DFT results

Mg3MoO6 (space group R-3) / HSEsol / magnetization M 0.00 μB per atom
Sc2CF (space group #141) / DFT-r2SCAN / magnetization M 0.00 μB per atom
ZnGeMoO6 (space group Pbcn) / DFT-HSE06 / magnetization M 0.00 μB per atom
CoGe2Si2 (space group #100) / DFT-r2SCAN / magnetization M 0.00 μB per atom
AgTe (space group Pmmn) / rev-vdW-DF2 / magnetization M 0.00 μB per atom
Fr2Au (space group #164) / r2SCAN+rVV10 / magnetization M 0.00 μB per atom
Ti13Sn8N7 (space group #160) / DFT-r2SCAN / magnetization M 0.00 μB per atom
Nb2BN (space group #63) / DFT-r2SCAN / magnetization M 0.00 μB per atom